Simulation summary

According to PBE+D3(BJ), γ-indium sulphide has a lattice constant a of 3.808 Å, a lattice constant c of 8.955 Å, a density of 4.812 g/cm³, a mean distance to the nearest neighbour of 2.581 Å, a shortest distance from S to its first shell of neighbours of 2.520 Å and a longest distance from S to its first shell of neighbours of 2.828 Å. Experimentally, it has a = 3.8, c = 9.04 Å (P-3m1) and a density of 4.75 g/cm³ (γ, layered, stabilised with As).
At the PBE+D3(BJ) level, monoclinic AlB2N2P in #8 (-1.5% uniaxial strain along [001]) shows a lattice constant a of 10.83 Å, a lattice constant b of 2.905 Å, a lattice constant c of 4.775 Å, a density of 2.405 g/cm³, a mean distance to the nearest neighbour of 1.591 Å and a shortest distance from Al to its first shell of neighbours of 1.791 Å.
At the PBE+D3(BJ) level, trigonal VHfTaSe6 in #156 (+3% biaxial strain in the (0001) plane) shows a lattice constant a of 3.622 Å, a lattice constant c of 17.63 Å, a density of 7.331 g/cm³, a mean distance to the nearest neighbour of 2.605 Å, a shortest distance from Se to its first shell of neighbours of 2.536 Å and a longest distance from Se to its first shell of neighbours of 2.653 Å.
According to PBE+D3(BJ), trigonal VSnS2Se2 in #156 (+0.8% biaxial strain in the (0001) plane) has a lattice constant a of 3.583 Å, a lattice constant c of 11.43 Å, a density of 5.120 g/cm³, a mean distance to the nearest neighbour of 2.527 Å, a shortest distance from Se to its first shell of neighbours of 2.565 Å and a longest distance from Se to its first shell of neighbours of 2.657 Å.
At the PBE level, MgZnO2 in P3m1 (+1.2% biaxial strain in the (0001) plane) shows a lattice constant a of 3.337 Å, a lattice constant c of 10.29 Å, a density of 4.072 g/cm³, a mean distance to the nearest neighbour of 2.006 Å, a shortest distance from Zn to its first shell of neighbours of 2.009 Å and a longest distance from Zn to its first shell of neighbours of 2.024 Å.
According to PBE+D3(BJ), monoclinic Ta2W2S5Se3 in #8 (+1.5% biaxial strain in the (100) plane) has a lattice constant a of 25.07 Å, a lattice constant b of 3.330 Å, a lattice constant c of 5.765 Å, a density of 7.981 g/cm³, a mean distance to the nearest neighbour of 2.462 Å and a shortest distance from Ta to its first shell of neighbours of 2.454 Å.
According to PBEsol, orthorhombic TiMoSi4 in #38 has a lattice constant a of 3.574 Å, a lattice constant b of 3.454 Å, a lattice constant c of 13.46 Å, a density of 5.120 g/cm³, a mean distance to the nearest neighbour of 2.488 Å and a shortest distance from Si to its first shell of neighbours of 2.414 Å.
According to PBE, trigonal HfZrNbN3 in #156 (+1% biaxial strain in the (0001) plane) has a lattice constant a of 3.237 Å, a lattice constant c of 7.735 Å, a density of 9.576 g/cm³, a mean distance to the nearest neighbour of 2.249 Å, a shortest distance from N to its first shell of neighbours of 2.238 Å and a longest distance from N to its first shell of neighbours of 2.330 Å.